| formula | symmetry | theory | result |
|---|---|---|---|
| Y3AlO6 | Cmc21, #36 | PBE | density 4.87 g cm⁻³; cohesion energy 6.90 eV/atom |
| MgNb3Ni2B4 | Pmmm, #47 | PBE | density 6.64 g cm⁻³; decomposition energy (negative if stable) 70 meV per atom; cohesion energy 6.25 eV/atom; DOS at EF 0.68 per eV per atom |
| Ti2Mn3Si | P63/mmc | r2SCAN | density 5.98 g cm⁻³; DOS at EF 0.70 per eV per atom |
| Cs3NiO2(O2)2 | P-1, #2 | r2SCAN+U | density 4.00 g cm⁻³; decomposition energy (negative if stable) 10 meV per atom |
| In4AsP3 | Amm2, #38 | r2SCAN+rVV10 | density 4.98 g cm⁻³; decomposition energy (negative if stable) 4 meV per atom; cohesion energy 3.39 eV/atom |
| filled skutterudite Fe4TlSb12 | - | r2SCAN | density 7.90 g cm⁻³; decomposition energy (negative if stable) 42 meV per atom; cohesion energy 2.98 eV/atom; DOS at EF 0.23 per eV per atom |
| Ta4WOsB4 | P4/m, #83 | PBE | density 15.58 g cm⁻³; decomposition energy (negative if stable) 24 meV per atom; cohesion energy 8.08 eV/atom; DOS at EF 0.38 per eV per atom |
| Pt3PbP | P4/nmm, #129 | r2SCAN+rVV10 | density 15.27 g cm⁻³; decomposition energy (negative if stable) 59 meV per atom; cohesion energy 5.35 eV/atom; DOS at EF 0.66 per eV per atom |